Calculations on SnCl4 adsorbed on Si(100)-(2×1), with one OH and one H on each dimer, and every OH on the same side of the row (coverage 0.85 per nm², reacted: split into SnCl3 (on Si) and Cl (on Si), 1 Sn-Cl bond opened) with HSE06-D3//r²SCAN+rVV10 (remark: not checked against measurements; other products may be lower) yield an energy of reactive adsorption from the gas phase, negative for exothermic adsorption of -1.68 eV. Calculations on the elementary step H2O2* + iPr-amd* → OOH* + HiPr-amd* over Cu(111) (HiPr-amd: N,N'-diisopropylacetamidine, iPr-amd: N,N'-diisopropylacetamidinate) with harmonic transition-state theory on optB88-vdW//rev-vdW-DF2 (remark: the same calculation in rev-vdW-DF2 missed its lab check on barriers) yield a log10 of the forward rate constant in s⁻¹ at 200 °C, per site at unit coverages of 11.1, a log10 of the forward rate constant in s⁻¹ at 300 °C, per site at unit coverages of 11.0, a log10 of the forward rate constant in s⁻¹ at 400 °C, per site at unit coverages of 11.0 and a log10 k_b (s⁻¹ per site, unit coverages) at 300 °C of 9.3. Calculations on the aqueous protolytic equilibrium [VCl(H2O)5]²⁺ ⇄ [VCl(OH)(H2O)4]⁺ + H⁺ with ωB97M-V/SMD//B3LYP-D4 with no outer waters and a literature proton hydration energy (remark: this method missed its lab check; the method's mean absolute error on like measurements is 4.1 log units) yield a negative base-10 logarithm of the acid dissociation constant at 25 °C of -4.4 and a ΔG°_rxn(25 °C) of -25.1 kJ/mol. Calculations on self-trapped holes (a peroxide at charge +2) in amorphous In-Zn oxide (In:Zn = 1:2) (on atoms within a few Å of an O site at the top of the valence band, originally bonded to Zn at 1.91 Å, Zn at 2.00 Å, In at 2.11 Å, Zn at 2.40 Å, Fermi level at the conduction band minimum, against the perfect film) with r2SCAN meta-GGA (remark: a learned potential made the glass; not checked against measurements, and a related check on crystals missed; one site in one model; the holes would rather be in the valence band) yield an E_f (q = +2) of 2.08 eV. Calculations on single W atom on freestanding 1T-HfSe2 monolayer with one Se vacancy in the top Se layer with r²SCAN+rVV10 (remark: not checked against measurements; may not be converged; a trap on the path costs more to leave; assumes that the spin changes freely) yield a crossing barrier from the upper face to the lower face, with the landed adatom as initial state of 1.54 eV and a crossing barrier from the lower face to the upper face, with the landed adatom as initial state of 1.83 eV. With HSE06 hybrid DFT, we obtain for a complex of a Cu-for-Ga substitution and an O-for-As substitution in GaAs (gallium arsenide) (in its lowest form at each charge) a formation energy relative to the unstrained crystal at -1.5% hydrostatic volume strain, charge -1, Fermi energy at the valence band edge of -142 meV, a formation energy relative to the unstrained crystal at +1.5% hydrostatic volume strain, charge -1, Fermi energy at the valence band edge of 130 meV, a formation energy relative to the unstrained crystal at -2% biaxial strain in the (001) plane, most stable orientation, defect charge -1, Fermi energy at the valence band edge of -326 meV, a formation energy relative to the unstrained crystal at +2% biaxial strain in the (001) plane, most stable orientation, defect charge -1, Fermi energy at the valence band edge of 39 meV, an E_form(ε = -1%) − E_form(ε = 0), uniaxial σ ∥ [110], q = -1, E_F = E_V, lowest-energy orientation of -139 meV and an E_form(ε = +1%) − E_form(ε = 0), uniaxial σ ∥ [110], q = -1, E_F = E_V, lowest-energy orientation of -13 meV. With RPBE//rev-vdW-DF2, we obtain for the dissociation of SiOC(CH3)(CHC(CH3)(O))* into acac* and Si* on Ir(111) (acac: acetylacetonate) (remark: not checked against measurements) a ΔE_rxn (species adsorbed separately) of 0.18 eV. Calculations on Ge on Al's site in α-Al2O3 (space group R-3c) (charge -2, spin 1/2, about C3 symmetry, nucleus: Ge with 3 O at 2.05 Å, part of the defect and with the most spin) with r²SCAN on HSE06 geometries (remark: this charge is never the stable one) yield a ⁷³Ge NQCC (eQV_zz/h) of 154 MHz and a local spin population from Voronoi analysis of 0.553 electrons. With HSE06 hybrid DFT, we obtain for an O-for-As substitution in AlAs (aluminum arsenide) (in its lowest form at each charge) (remark: not checked against measurements) a formation energy relative to the unstrained crystal at -1.5% hydrostatic volume strain, charge +1, Fermi energy at the valence band edge of -144 meV, a formation energy relative to the unstrained crystal at +1.5% hydrostatic volume strain, charge +1, Fermi energy at the valence band edge of 135 meV, a formation energy relative to the unstrained crystal at -2% biaxial strain in the (001) plane, most stable orientation, defect charge +1, Fermi energy at the valence band edge of -145 meV, a formation energy relative to the unstrained crystal at +2% biaxial strain in the (001) plane, most stable orientation, defect charge +1, Fermi energy at the valence band edge of 298 meV, an E_form(ε = -1%) − E_form(ε = 0), uniaxial σ ∥ [110], q = +1, E_F = E_V, lowest-energy orientation of -32 meV and an E_form(ε = +1%) − E_form(ε = 0), uniaxial σ ∥ [110], q = +1, E_F = E_V, lowest-energy orientation of 30 meV. Calculations on tricarbonyl(trimethylenemethane)ruthenium adsorbed on a full inhibitor layer of bis(dimethylamino)dimethylsilane (bound by SiMe2(NMe2)2 → SiC6H17N2* + ½ H2; 1.9 per nm²), less one molecule per cell, on bare Ru(0001) (1.57 nm² cell, gas at 10 Pa) with transition-state theory on optB88-vdW//r²SCAN+rVV10 (remark: not checked against measurements; with estimated vibrations) yield a log10 of the equilibrium fractional coverage of the molecular (non-dissociated) precursor state at 250 °C, ignoring its reactions of 0.0. With PBEsol ΔSCF on r²SCAN+rVV10 geometries, we obtain for a C atom (in a molecule with no bond to the surface; bonded to 3 H and O; one of 3 alike) of intact adsorbed SiPh(OMe)3 on amorphous SiO2 with 4.1 OH per nm² (coverage 0.69 per nm²) (remark: its lab check passed, but had no case like this; one small patch, and a learned potential made the glass; the surface is metastable, as it has a lower form) a C 1s binding energy (referenced to the vacuum level of the adsorbate-free surface, calibrated to one measured line) of 292.10 eV. With HISS, we obtain for complex of one oxygen vacancy and 2 hydrogen atoms near the a-HfO2/a-InGaZnO4 interface (5.7 Å into the amorphous HfO2 from interface 1) (remark: one site in one model; a lower structure may be missing; not checked against measurements) a total binding energy with respect to 2 isolated H atoms (positive = stable), with the charge state held at +2 of 4.71 eV. With rev-vdW-DF2, we obtain for Hf-site Re in free-standing 1T-HfS2 single layer (remark: a lower bound, as the guest's own compounds aren't counted; not checked against measurements) an uncharged-defect formation energy (Hf-rich, μ_Re from bulk hcp Re) of 4.77 eV and an uncharged-defect formation energy (S-rich, μ_Re from bulk hcp Re) of 0.06 eV. Calculations on the gas-phase dissociative ionization e⁻ + AlMe2(NH2) → AlMe(NH2) + CH3⁺ + 2 e⁻ with ωB97M-V//ωB97X-D3(BJ) (remark: not checked against measurements) yield a reaction threshold energy from thermochemistry at 0 K of 13.43 eV. Calculations on the gas-phase dissociative electron attachment e⁻ + PH2(NHMe) → PH(NHMe) + H⁻ with r²SCAN-D4//ωB97X-D3(BJ) (remark: not checked against measurements) yield a reaction threshold energy from thermochemistry at 0 K of 2.36 eV. Calculations on 3C-SiC:P (F-43m, [P] = 1.8×10²¹ cm⁻³, 3.7% of Si sites) (periodic array of neutral dopants, at the undoped r2SCAN lattice, no spin-orbit coupling) with TASK on r²SCAN geometries (remark: the same calculation in HSE06 missed its lab check) yield a calculated ΔE_g on doping (host-like band edges) of -0.061 eV.